Calculated properties

## strontium hexafluorozirconate (SrZrF6) (Cmme), interstitial H (H_i), in the growth that favours it most
r²SCAN with HSE06 band edges results
formation energy with the Fermi level at midgap: 0.76 eV

## NaCl-type dysprosium monoselenide, (110) face, outermost layer half a plane of DySe, subsurface DySe
DFT-r2SCAN results
electron work function: 2.5 eV